We ran rev-vdW-DF2 on 5-layer WS$_2$ in the AbA/BcB/AbA/BaB/CbC stacking order (sites lettered from the bottom, anions in capitals) (remark: not checked against measurements; this method probably binds layers somewhat too strongly) and found that its interlayer binding energy per unit area per interface is 22.63 meV/Å².